When InGa<sub>2</sub>Al<sub>2</sub>As<sub>5</sub> (space group #44) is calculated with DFT-PBEsol (remark: without LO-TO splitting), the highest-frequency Γ mode without LO–TO splitting is 374 cm^-1.
We ran DFT (r2SCAN) on Ru<sub>3</sub>Ni<sub>2</sub>Al<sub>5</sub> (space group #10) and found that its a-axis lattice constant is 6.474 Å, its b is 3.022 Å, its c lattice constant is 6.494 Å, its mass density is 7.261 g/cc, its mean nearest-neighbour distance is 2.508 Å and its lattice parameter β (conventional cell) is 90.44 °.